Computed values

Compound, Symmetry, System, Theory, Theoretical E_gap [eV]
GeSb2SeTe3, "Pm, No. 6", "two-dimensional (2D) nanosheet, 2 ML", TPSS, 0.00